Computed values

Calculations on Ca2Ir2AlSi in P4mm, No. 99 with PET-MAD-S 1.6 (machine-learned potential) yield a GH of 46.54 GPa, a Hill Young's modulus EH of 109.9 GPa, a C11 of 157.9 GPa, a C12 of 37.99 GPa, a C13 of 28.88 GPa and a C33 of 62.41 GPa.
Calculations on Sc2InGa3N6 in Pm, No. 6 with SevenNet-l3i5 (machine-learned potential) yield a GH of 59.87 GPa, a Hill Young's modulus EH of 162.6 GPa, a Poisson's ratio from the Hill-averaged bulk and shear moduli of 0.358, a vL (polycrystal) of 6.557 km/s, an aggregate shear-wave velocity VS of 3.083 km/s and a Debye temperature derived from elastic moduli of 465.4 K.
With LDA, we obtain for Ba3SnTe4 in Pm-3m, No. 221 a GH of 18.21 GPa, a Hill Young's modulus EH of 46.97 GPa, a maximum phonon frequency at Γ (simulation cell) of 124.9 1/cm, a Poisson's ratio from the Hill-averaged bulk and shear moduli of 0.290, a vL (polycrystal) of 3.311 km/s and an aggregate shear-wave velocity VS of 1.802 km/s.
With MACE-MPA-0 (machine-learned potential), we obtain for AuCu3O2 in P2, No. 3 a GH of 5.15 GPa, a Hill Young's modulus EH of 15.17 GPa, a Poisson's ratio from the Hill-averaged bulk and shear moduli of 0.473, a vL (polycrystal) of 3.508 km/s, an aggregate shear-wave velocity VS of 0.795 km/s and a Debye temperature derived from elastic moduli of 111.5 K.
With SevenNet-l3i5 (machine-learned potential), we obtain for PtAg3Zn4 in P4/mmm, No. 123 a GH of 8.28 GPa, a Hill Young's modulus EH of 24.19 GPa, a C11 of 106.3 GPa, a C12 of 105.0 GPa, a C13 of 98.67 GPa and a C33 of 112.3 GPa.
Calculations on PbRu2O6 in P-31m, No. 162 with SevenNet-l3i5 (machine-learned potential) yield a GH of 29.84 GPa, a Hill Young's modulus EH of 78.74 GPa, a C11 of 168.7 GPa, a C12 of 92.95 GPa, a C13 of 44.64 GPa and a C33 of 63.80 GPa.
With PBEsol, we obtain for In4Al2As3Sb3 in P3m1, No. 156 a GH of 24.51 GPa, a Hill Young's modulus EH of 63.36 GPa, a C11 of 84.79 GPa, a C12 of 35.88 GPa, a C13 of 28.14 GPa and a C33 of 104.2 GPa.
With PET-OMAD-S (machine-learned potential), we obtain for ScGe2TaO6 in Amm2, No. 38 a GH of 34.75 GPa, a Hill Young's modulus EH of 93.92 GPa, a Poisson's ratio from the Hill-averaged bulk and shear moduli of 0.351, a vL (polycrystal) of 5.080 km/s, an aggregate shear-wave velocity VS of 2.431 km/s and a Debye temperature derived from elastic moduli of 344.5 K.